Computed values

Compound & Symmetry & Theory & Remark & Result & lab value \\
\hline
Cl6 Co1 V2 & Pnn2, no. 34 & r2SCAN+U+rVV10 & - & maximum magnetic moment on an individual atom 2.67 μB; net magnetization 0.00 T; magnetic energy difference ΔE = E_other − EFM (lowest-energy other order) -97 meV per magnetic atom & - \\
Cl6 Mn1 Ti2 & P-31m, no. 162 & r2SCAN+U & - & maximum magnetic moment on an individual atom 4.50 μB; net magnetization 0.00 T & - \\
Ca1 Mn4 O8 & C2/m, no. 12 & r2SCAN+U & - & D_calc 3.80 g/cm³ & - \\
H3 N1 P2 S2 & P1, no. 1 & PBE+D3 & - & calculated bandgap energy 2.09 eV & - \\
MnO(SO4)·H2O & C2, no. 5 & r²SCAN & - & volume 10.3 A^3/atom & - \\
N4 Re2 Sr1 & Cmm2, no. 35 & r²SCAN & - & E_form -0.68 eV per atom & - \\
PbBiTe2Br & R-3m & r2SCAN+rVV10 & - & D_calc 7.07 g/cm³; energy relative to the most stable decomposition products 20 meV atom⁻¹; cohesive energy Ec 2.96 eV per atom & - \\
vanadium tetrachloride & P2/c, no. 13 & r2SCAN+U+rVV10 & - & E_form -1.23 eV per atom & - \\
Rh1 S4 Tl1 Zr1 & C2/c, no. 15 & r2SCAN+rVV10 & - & magnetic moment per atom 0.00 μ_B/atom & - \\
F4 K1 Ti1 & P4/mmm, no. 123 & GGA-PBEsol & the magnetic order is undecided & magnetic moment per atom 0.17 μ_B/atom & - \\
Br2 Ca1 Cu2 Te1 & P-3m1, no. 164 & HSEsol & - & calculated minimum direct band gap 1.39 eV; calculated E_gap with SO coupling 0.08 eV; D_calc 4.72 g/cm³; energy relative to the most stable decomposition products 2 meV atom⁻¹ & - \\
Ge2 Ir2 La1 & P4/nmm, no. 129 & r²SCAN & - & volume 18.7 A^3/atom & - \\
α-manganese(II) sulfate & - & r2SCAN+U+rVV10 & - & magnetic moment per atom 0.00 μ_B/atom & - \\
Ba6 Cd2 Ni1 & I4/m, no. 87 & r²SCAN & - & D_calc 4.56 g/cm³; cohesive energy Ec 2.18 eV per atom; N(EF) 0.939 per eV per atom & - \\
barium antimonate & P63/mcm, no. 193 & r2SCANh & - & magnetic moment per atom 0.00 μ_B/atom & - \\
Ca3Ga2N4 & C2/c & HSE & - & calculated minimum direct band gap 3.18 eV; D_calc 4.27 g/cm³; energy relative to the most stable decomposition products -38 meV atom⁻¹ & density = 4.211 g/cm³ (α, monoclinic, X-ray density) \\
NaOs2O2Br6 & Immm & rev-vdW-DF2 & - & magnetic moment per atom 0.00 μ_B/atom & - \\
PdPtI4 & R-3 & HSE06+D3 & - & volume 30.9 A^3/atom & - \\
Ge1 N3 P1 & P21, no. 4 & HSE & - & calculated minimum direct band gap 5.51 eV & - \\
In1 Na1 S4 Sc2 & R-3m, no. 166 & r2SCAN+rVV10 & - & magnetic moment per atom 0.00 μ_B/atom & - \\
K2ThAs2 & P-3m1 & GGA-PBE & - & E_form -0.75 eV per atom & - \\
ScMnBe4 & Cmmm & r²SCAN & - & maximum magnetic moment on an individual atom 3.34 μB; net magnetization 0.00 T; modulus of the electron spin polarization P(EF) 0.0 %; magnetic energy difference ΔE = E_other − EFM (lowest-energy other order) -84 meV per magnetic atom & - \\
B1 Rh6 Sc2 & Fm-3m, no. 225 & GGA-PBE & - & volume 14.3 A^3/atom & - \\
K2ReI6 & Fm-3m & r²SCAN & - & E_form -0.80 eV per atom & - \\